gas-phase reaction Pt(Me-amd)2 + H2O → Pt(OH)(Me-amd) + HMe-amd, Me-amd: N,N'-dimethylacetamidinato / CCSD(T)//PBE0-D3(BJ) (remark: not checked against measurements) / reaction enthalpy at 298 K: 154.9 kJ/mol
the gas-phase reaction ZnH(NHtBu) → Zn + tBuNH2 / CCSD(T)//PBE0-D3(BJ) (remark: not checked against measurements) / reaction enthalpy at 298 K: 18.9 kJ/mol
the gas-phase reaction WCl5 + cyclo[NHSiH2NHSiH2] → W(NHSiH2NHSiH2Cl)Cl4, second reactant: a molecular model of a silazane ring of two Si; surface modeled: silicon nitride / PW6B95-D3(BJ)//ωB97X-D3(BJ) (remark: not checked against measurements; a structure keeps a stray imaginary mode; strong spin-orbit coupling is left out) / reaction enthalpy at 298 K: -152.5 kJ/mol
gas-phase reaction Al(N(CH3)2)2(Me-amd) → AlH(N(CH3)2)(Me-amd) + CH3NCH2, Me-amd: N,N'-dimethylacetamidinate / RPBE//PBE0-D3(BJ) (remark: not checked against measurements) / reaction enthalpy at 298 K: 113.4 kJ/mol
gas-phase reaction Cu(hfac)(vtms) + NH3 → Cu(NH2)(vtms) + Hhfac, hfac: hexafluoroacetylacetonato, vtms: vinyltrimethylsilane / PBE0-D3(BJ) (remark: not checked against measurements) / reaction enthalpy at 298 K: 144.2 kJ/mol / reaction entropy at 298 K and 1 bar: 51 J/(mol K)
gas-phase reaction InMe2(iPr) → InHMe2 + propene / ωB97M-V//PBE0-D3(BJ) (remark: not checked against measurements) / reaction enthalpy at 298 K: 77.9 kJ/mol / Gibbs energy of reaction at 298 K and 1 bar: 34 kJ/mol / Gibbs energy of reaction at 500 K and 1 bar: 2 kJ/mol / Gibbs energy of reaction at 700 K and 1 bar: -31 kJ/mol
gas-phase reaction Ti(nBu)Cl3 → TiHCl3 + C4H8, C4H8: 1-butene / ωB97M-V//PBE0-D3(BJ) (remark: not checked against measurements) / reaction enthalpy at 298 K: 137.1 kJ/mol / Gibbs energy of reaction at 298 K and 1 bar: 88 kJ/mol / Gibbs energy of reaction at 500 K and 1 bar: 52 kJ/mol / Gibbs energy of reaction at 700 K and 1 bar: 16 kJ/mol
gas-phase reaction Al(NEtMe)3 + HF → AlF(NEtMe)2 + HNEtMe / ωB97M(2)//PBE0-D3(BJ) (remark: not checked against measurements) / reaction enthalpy at 298 K: -107.6 kJ/mol